Calculated properties

Crystal; Case; Functional; Remark; Mo 3d5/2 XPS peak position on a Fermi-referenced binding-energy scale calibrated with one measured line [eV]; Mo 3d5/2 binding energy shift relative to the substrate peak [eV]
bare Mo(110) slab; "surface Mo atom (bonded to 10 Mo, and to N of the adsorbate; 0.1 Å above the adsorbate-free surface's top heavy atom) beside intact adsorbed BuNH2, coverage 0.89 per nm²"; PBEsol ΔSCF on r2SCAN+rVV10 geometries; its lab check passed, but had no case like this; 227.82; -0.08